{"compound": "Ba6Pb10Zr5O16Se4S6", "space_group": "I4/mmm", "method": "DFT-r2SCAN", "elastic shear modulus [GPa]": 41, "E [GPa]": 106}
{"compound": "Ca₃HfAs₂F₄", "space_group": "P3̄m1", "method": "DFT-HSE06", "calculated E_gap [eV]": 0.07}
{"compound": "ordered CuTa₀.₅Nb₀.₅O₃", "space_group": "C2", "method": "Meep, on r²SCAN+U with the gap of HSE06", "wire-grid polarisation extinction ratio for 193 nm light [dB]": 44.3, "wire-grid polarizer transmittance at 193 nm [%]": 28}
{"compound": "LuW₂C₃", "space_group": "P6₃/mmc", "method": "anisotropic Eliashberg theory in r²SCAN", "anisotropic Eliashberg Tc (r2SCAN) [K]": 6.5}